DFT results

crystal, space group, system, functional, result, measured
cubic Ga₂Cu₆Gd₃, "Im3̄m, #229", -, PBE+U, lattice constant a 9.218 Å, -
rhombohedral SnMgN₂, "R3m, #160", (112̄0)-plane biaxial strain: +2%, DFT-PBEsol, lattice constant a 3.446 Å; c 17.15 Å; mass per unit volume 4.909 g cm⁻³; ⟨d_NN⟩ 2.057 Å; shortest Mg–X distance (X in the first shell) 2.076 Å; maximum distance from Mg to its first-shell neighbors 2.194 Å, -
trigonal MoZrN₂, "P3̄m1, #164", (0001)-plane biaxial strain: +1%, DFT-PBEsol, lattice constant a 2.963 Å; c 5.765 Å; mass per unit volume 8.154 g cm⁻³; ⟨d_NN⟩ 2.214 Å; shortest N–X distance (X in the first shell) 2.190 Å; maximum distance from N to its first-shell neighbors 2.285 Å, -
tetragonal PdBaF₄, "I4/mcm, #140", (110)-plane biaxial strain: -1.5%, DFT-PBE, lattice constant a 6.281 Å; c 10.85 Å; mass per unit volume 4.964 g cm⁻³; ⟨d_NN⟩ 2.110 Å; shortest Pd–X distance (X in the first shell) 1.994 Å; maximum distance from Pd to its first-shell neighbors 1.997 Å, "unstrained PdBaF4 (KBrF4 type, I4/mcm): a = 6.12, c = 10.981 Å, density = 5.17 g/cm³ (pycnometry)"
CaBe2Ge2-type Ni₂PrAs₂, -, -, DFT-PBE, lattice constant a 4.227 Å; c 9.488 Å, -
rhombohedral ScGaO₃, "R3̄, #148", "ε_[112̄0] = +0.75%, uniaxial", DFT-PBEsol, lattice constant a 5.161 Å; c 13.80 Å; mass per unit volume 5.065 g cm⁻³; ⟨d_NN⟩ 1.969 Å; shortest Ga–X distance (X in the first shell) 1.948 Å; maximum distance from Ga to its first-shell neighbors 2.098 Å, -
TaNb, Cmmm, -, DFT-PBEsol, lattice constant a 3.271 Å; lattice parameter b 4.647 Å; c 4.631 Å; mass per unit volume 12.92 g cm⁻³; ⟨d_NN⟩ 2.835 Å; shortest Ta–X distance (X in the first shell) 2.835 Å, -
orthorhombic In₄AsSb₃, "Amm2, #38", -, DFT-r2SCAN, lattice constant a 4.560 Å; lattice parameter b 9.127 Å; c 12.89 Å; mass per unit volume 5.567 g cm⁻³; ⟨d_NN⟩ 2.748 Å, -
rhombohedral Ni₂PdFe, "R3m, #160", "ε_[0001] = -3%, uniaxial", DFT-r2SCAN, lattice constant a 2.631 Å; c 24.18 Å; mass per unit volume 9.612 g cm⁻³; ⟨d_NN⟩ 2.480 Å; shortest Pd–X distance (X in the first shell) 2.606 Å; maximum distance from Pd to its first-shell neighbors 2.631 Å, -
trigonal Mo₃WS₄Se₄, "P3m1, #156", "ε_[112̄0] = +1.5%, uniaxial", PBE+D3(BJ), lattice constant a 3.216 Å; c 24.80 Å; mass per unit volume 6.786 g cm⁻³; ⟨d_NN⟩ 2.452 Å; shortest Mo–X distance (X in the first shell) 2.401 Å; maximum distance from Mo to its first-shell neighbors 2.530 Å, -
trigonal K₃S₂O, "P3, #143", (0001)-plane biaxial strain: -0.8%, DFT-PBE, lattice constant a 8.189 Å; c 5.568 Å; mass per unit volume 2.028 g cm⁻³; ⟨d_NN⟩ 2.295 Å; shortest K–X distance (X in the first shell) 2.689 Å; maximum distance from K to its first-shell neighbors 2.790 Å, -
orthorhombic BiInCu₆, "Pmm2, #25", (001)-plane biaxial strain: +3%, DFT-PBE, lattice constant a 4.391 Å; lattice parameter b 5.847 Å; c 4.932 Å; mass per unit volume 9.246 g cm⁻³; ⟨d_NN⟩ 2.627 Å; shortest Cu–X distance (X in the first shell) 2.514 Å, -
monoclinic Al₂GaPAs₂, "Cm, #8", (001)-plane biaxial strain: -1.5%, DFT-PBEsol, lattice constant a 12.94 Å; lattice parameter b 3.903 Å; c 5.656 Å; mass per unit volume 3.907 g cm⁻³; ⟨d_NN⟩ 2.382 Å; shortest P–X distance (X in the first shell) 2.350 Å, -
orthorhombic PbCsBr₃, "Amm2, #38", "ε_[010] = +2.4%, uniaxial", DFT-PBEsol, lattice constant a 5.918 Å; lattice parameter b 11.75 Å; c 11.47 Å; mass per unit volume 4.828 g cm⁻³; ⟨d_NN⟩ 3.115 Å; shortest Br–X distance (X in the first shell) 2.956 Å, "unstrained PbCsBr3 (orthorhombic, Pnma): density = 4.87 g/cm³ (300 K)"
monoclinic Mo₂WTaSe₈, "Cm, #8", "ε_[001] = +2.25%, uniaxial", PBE+D3(BJ), lattice constant a 25.85 Å; lattice parameter b 3.303 Å; c 5.883 Å; mass per unit volume 8.069 g cm⁻³; ⟨d_NN⟩ 2.545 Å; shortest Mo–X distance (X in the first shell) 2.537 Å, -
trigonal HgCdSe₂, "P3m1, #156", (0001)-plane biaxial strain: +0.5%, DFT-r2SCAN, lattice constant a 4.385 Å; c 7.084 Å; mass per unit volume 6.630 g cm⁻³; ⟨d_NN⟩ 2.672 Å; shortest Se–X distance (X in the first shell) 2.665 Å; maximum distance from Se to its first-shell neighbors 2.690 Å, -
tetragonal TiCaO₂S, "P4/mmm, #123", -, DFT-r2SCAN, lattice constant a 3.872 Å; c 4.922 Å; mass per unit volume 3.420 g cm⁻³; ⟨d_NN⟩ 2.202 Å, -
h-BN, -, -, rev-vdW-DF2, lattice constant a 2.512 Å; c 6.584 Å; mass per unit volume 2.291 g cm⁻³; ⟨d_NN⟩ 1.450 Å, "a = 2.504, c = 6.661 Å (hexagonal (layered)), density = 2.25 g/cm³ (graphite-like, crystal specific gravity)"
orthorhombic Pt₂CrSi₃, "Pmc2₁, #26", -, DFT-PBE, lattice constant a 3.438 Å; lattice parameter b 9.047 Å; c 5.447 Å, -
trigonal SnNiIn₂, "P3m1, #156", under an applied pressure of 8 GPa, DFT-PBE, lattice constant a 3.233 Å; c 8.891 Å; mass per unit volume 8.398 g cm⁻³; ⟨d_NN⟩ 2.743 Å; shortest In–X distance (X in the first shell) 2.621 Å; maximum distance from In to its first-shell neighbors 3.265 Å, -
rhombohedral SnCdPAs, "R3m, #160", "ε_[0001] = -0.8%, uniaxial", DFT-PBEsol, lattice constant a 4.257 Å; c 20.44 Å; mass per unit volume 5.234 g cm⁻³; ⟨d_NN⟩ 2.562 Å; shortest P–X distance (X in the first shell) 2.590 Å; maximum distance from P to its first-shell neighbors 2.646 Å, -
monoclinic Ti₃SiO₈, "C2/m, #12", (001)-plane biaxial strain: -0.8%, DFT-PBE, lattice constant a 8.966 Å; lattice parameter b 5.780 Å; c 4.594 Å; mass per unit volume 4.181 g cm⁻³; ⟨d_NN⟩ 1.862 Å; shortest Ti–X distance (X in the first shell) 1.917 Å, -
hexagonal FeCo, "P6̄m2, #187", (0001)-plane biaxial strain: -1%, DFT-PBE, lattice constant a 2.474 Å; c 4.234 Å; mass per unit volume 8.490 g cm⁻³; ⟨d_NN⟩ 2.474 Å; shortest Fe–X distance (X in the first shell) 2.474 Å; maximum distance from Fe to its first-shell neighbors 2.554 Å, "unstrained FeCo (wairauite, Pm-3m): density = 8.2 g/cm³"
rhombohedral Sn₂PdAgNi₄, "R3m, #160", -, DFT-PBEsol, lattice constant a 4.297 Å; c 21.10 Å; mass per unit volume 10.14 g cm⁻³; ⟨d_NN⟩ 2.608 Å, -
rhombohedral WTaC₂, "R3̄m, #166", "ε_[11̄00] = +1.2%, uniaxial", DFT-PBE, lattice constant a 3.161 Å; c 15.25 Å; mass per unit volume 14.79 g cm⁻³; ⟨d_NN⟩ 2.210 Å; shortest Ta–X distance (X in the first shell) 2.225 Å; maximum distance from Ta to its first-shell neighbors 2.236 Å, -
PdNi, P-3m1, -, DFT-PBEsol, lattice constant a 2.646 Å; c 8.402 Å; mass per unit volume 10.76 g cm⁻³; ⟨d_NN⟩ 2.499 Å, -
tetragonal Ag₄Na₄Se₂TeS, "I4mm, #107", -, DFT (LDA), lattice constant a 5.898 Å; c 14.19 Å; mass per unit volume 5.660 g cm⁻³; ⟨d_NN⟩ 2.768 Å; shortest Ag–X distance (X in the first shell) 2.648 Å; maximum distance from Ag to its first-shell neighbors 3.272 Å, -
RePtS2Te2, Imm2, -1% biaxial strain in the (100) plane, DFT-PBEsol, lattice constant a 6.928 Å; lattice parameter b 7.520 Å; c 10.46 Å; mass per unit volume 8.538 g cm⁻³; ⟨d_NN⟩ 2.455 Å; shortest Re–X distance (X in the first shell) 2.321 Å, -
Co4GeSi3, R3, -0.75% biaxial strain in the (0001) plane, DFT-r2SCAN, lattice constant a 6.207 Å; c 7.759 Å; mass per unit volume 7.555 g cm⁻³; ⟨d_NN⟩ 2.303 Å; shortest Ge–X distance (X in the first shell) 2.353 Å; maximum distance from Ge to its first-shell neighbors 2.743 Å, -
orthorhombic WTaN₂, "Imm2, #44", (001)-plane biaxial strain: +1.5%, DFT-PBE, lattice constant a 2.968 Å; lattice parameter b 5.863 Å; c 4.997 Å; mass per unit volume 15.00 g cm⁻³; ⟨d_NN⟩ 2.214 Å; shortest Ta–X distance (X in the first shell) 2.232 Å, -
Ge2Si2C, R3m, -, DFT-PBEsol, lattice constant a 3.597 Å; c 45.28 Å; mass per unit volume 4.192 g cm⁻³; ⟨d_NN⟩ 2.117 Å; shortest Si–X distance (X in the first shell) 1.901 Å; maximum distance from Si to its first-shell neighbors 2.341 Å, -
Ba3HfTi2O9, Amm2, -2.4% uniaxial strain along [001], DFT-r2SCAN, lattice constant a 12.13 Å; lattice parameter b 5.810 Å; c 5.691 Å; mass per unit volume 6.874 g cm⁻³; ⟨d_NN⟩ 2.106 Å; shortest Ti–X distance (X in the first shell) 1.875 Å, -